Simulation summary

According to RPBE//r2SCAN+rVV10, the reaction OH(surface) + 1/2 F2(g) → F(surface) + 1/2 O2(g) + 1/2 H2(g) on hydroxylated monoclinic HfO2(-111), with 2.3 terminal OH and 2.3 bridging OH per nm², after replacing 0.8 OH per nm² by F (1.31 nm² slab cell) (remark: not checked against measurements) has a mean reaction energy between zero coverage and this coverage of -0.99 eV.
According to HSE06//r2SCAN+rVV10, the reaction HCl(g) → HCl(surface, split or whole) on AlN(10-10), with one OH on each top Al and one H on each top N, after adsorbing 2.2 HCl per nm² (0.93 nm² slab cell) (remark: not checked against measurements; a rebuilt layer, which a real surface needn't reach; the starting surface has a lower form) has a mean reaction energy between zero coverage and this coverage of -0.94 eV and an incremental reaction energy, averaged from 1.1 per nm² up to this coverage of -1.31 eV.
At the r2SCAN+rVV10 level, the reaction 1/2 Cl2(g) → Cl(surface) on W(110) + 1.2 Cl/nm² (adsorbed on the bare surface) (0.85 nm² slab cell) (remark: this method missed its lab check) shows a mean reaction energy between zero coverage and this coverage of -3.09 eV.
At the r2SCAN+rVV10 level, the reaction OH(surface) + HF(g) → F(surface) + H2O(g) on rearranged form of amorphous Al2O3 with OH, after replacing 3.6 OH per nm² by F (1.11 nm² cell) (remark: not checked against measurements; a rebuilt layer, which a real surface needn't reach; one patch of a glass that a learned potential made) shows a mean reaction energy between zero coverage and this coverage of -0.53 eV and an incremental reaction energy, averaged from 1.8 per nm² up to this coverage of -0.55 eV.
According to r2SCAN+rVV10, the reaction NH2(surface) + HCl(g) → Cl(surface) + NH3(g) on rearranged form of α-cristobalite SiO2(101) with NH2, after replacing 0.6 NH2 per nm² by Cl (1.63 nm² slab cell) (remark: not checked against measurements; the surface is metastable, as it has a lower form) has a mean reaction energy between zero coverage and this coverage of -0.27 eV.
At the HSE06//r2SCAN+rVV10 level, the reaction OH(surface) + HCl(g) → Cl(surface) + H2O(g) on Si0.5Ge0.5(100), with OH on each dimer's Si and H on its Ge, on alternate sides of the row, after replacing 1.6 OH per nm² by Cl (1.23 nm² slab cell) (remark: r2SCAN+rVV10 missed its lab check on metals; one random arrangement of the alloy) shows a mean reaction energy between zero coverage and this coverage of -0.24 eV and an incremental reaction energy, averaged from 0.8 per nm² up to this coverage of -0.25 eV.
According to r2SCAN+rVV10, the reaction OH(surface) + 1/2 Cl2(g) → Cl(surface) + 1/2 O2(g) + 1/2 H2(g) on hydroxylated anatase TiO2(001), with 4.7 terminal OH per nm², after replacing 0.8 OH per nm² by Cl (1.28 nm² cell) (remark: not checked against measurements; a rebuilt layer, which a real surface needn't reach) has a mean reaction energy between zero coverage and this coverage of 1.44 eV.
At the r2SCAN+rVV10 level, the reaction HI(g) → I(surface) + 1/2 H2(g) on Cu(100) + 7.9 I/nm² (adsorbed on the bare surface) (1.01 nm² slab cell) (remark: this method missed its lab check; a rebuilt layer, which a real surface needn't reach) shows a mean reaction energy between zero coverage and this coverage of -1.67 eV.